First-principles data

crystal, symmetry, case, method, result
Hf₂Pt₄Sb₄Zr, I4̄2m, conduction electrons, HSE06 + spin-orbit coupling, Seebeck coefficient at 300 K and a carrier concentration of 1e+18 cm⁻³ -446 μV/K; Seebeck coefficient at 300 K and a carrier concentration of 1e+19 cm⁻³ -257 μV/K; Seebeck coefficient at 300 K and a carrier concentration of 1e+20 cm⁻³ -136 μV/K; Seebeck coefficient at 300 K and a carrier concentration of 1e+21 cm⁻³ -71 μV/K
wurtzite-derived Mg₂N₃P, -, -, r²SCAN, thermal expansion contribution to the band gap temperature coefficient at 300 K -0.17 meV/K; implicit (lattice dilation) part of the zero-point bandgap correction -89 meV; implicit (lattice dilation) shift of Eg at 300 K from its static-lattice value -114 meV